| Compound | Space group | Method | Remark | Phonon ω_min (imaginary modes negative) [cm^-1] | Highest phonon frequency ω_max [cm^-1] |
|---|---|---|---|---|---|
| NbRhSb | F-43m, cubic | r2SCAN | has imaginary modes | -28 | 209 |